Simulation summary

| compound | symmetry | case | functional | remark | result |
|---|---|---|---|---|---|
| amorphous SiO2 with a surface OH density of 4.1 nm⁻² | - | band of the Si-O stretch of OH bonded to Si (mixed with the motion of the slab's own bonds; bend of OH bonded to Si; the lower in wavenumber of 2 such; one mode per cell) at the reacting site after the step O-H* + SiH3(NiPr2) → O-SiH3* + HNiPr2, cell area 1.5 nm² | rev-vdW-DF2 | such values missed their lab check in r2SCAN+rVV10; one small patch, and a learned potential made the glass; the product may have lower forms | harmonic wavenumber 911 cm-1 |
| NH2/NH-terminated β-Si3N4(0001) (6.0 NH2 nm⁻², 6.0 NH nm⁻²) | - | band of the rock of CH3 bonded to N (the highest in wavenumber of 3 such; 3 modes per cell) at the reacting site after the step N-H* + Hf(NMe2)4 → N-Hf(NMe2)3* + HNMe2, cell area 1.5 nm² | r2SCAN+rVV10 | such values missed their lab check in r2SCAN+rVV10; the product may have lower forms | harmonic wavenumber (intensity-weighted mean) 1259 cm-1 |
| bare Si(001) slab with the (2×1) reconstruction | - | band of the Si-H stretch of SiH bonded to two Cl and Ge (one mode per cell) at the reacting site after the step SiH2Cl2(g) → SiHCl2* + H* (at the two atoms of one dimer (bare Ge and bare Ge)), cell area 2.4 nm² | r2SCAN+rVV10 | the product may have lower forms | harmonic wavenumber 2207 cm-1; anharmonic wavenumber (Morse estimate) 2125 cm-1; harmonic wavenumber with D in place of H 1588 cm-1 |
| alpha-Al2O3 | R-3c | Hf on Al's site next to interstitial H, charge -2, C1 symmetry, local vibrational mode: the 3rd highest of 3, a bend or wag of H across its bonds to Al and Hf | RPBE at r2SCAN's lattice | - | harmonic wavenumber 1074 cm-1 |